PBEsol on r²SCAN+rVV10 geometries run on a free-standing (101) film of 3 cation layers cut from non-polar orthorhombic (Pbcn) HfO2, indexed on a 4.9 × 5.7 × 5.2 Å cell, bare (remark: not checked against measurements) finished: total energy of the corresponding bulk phase relative to the bulk m-phase (P21/c) = 133.1 meV per cation
HSE06 on r²SCAN+rVV10 geometries run on free-standing ZrO2 slab (parent phase: tetragonal P42/nmc, orientation: (110), cation layers: 6), indexed on a 3.6 × 3.6 × 5.2 Å cell, with 1 × (O added as a peroxide) on each face per 26 Å² cell (remark: not checked against measurements) finished: total energy of the corresponding bulk phase relative to the bulk m-phase (P21/c) = 95.3 meV per cation
one-shot HSE06 on r²SCAN+rVV10 orbitals and geometries run on free-standing (111) slab of polar orthorhombic (Pca21) Hf0.5Zr0.5O2 with 8 cation layers, polar axis c, Hf and Zr in alternate planes, with 4 H2O taken up on each face per 45 Å² cell (remark: not checked against measurements) finished: total energy of the corresponding bulk phase relative to the bulk m-phase (P21/c) = 66.1 meV per cation